Calculated properties

## Ti<sub>5</sub>O<sub>9</sub> in No. 2
derived from Berry phases for the Born charges (r2SCAN+U) results
maximum principal-axis Born charge Z* for Ti: 8.26 e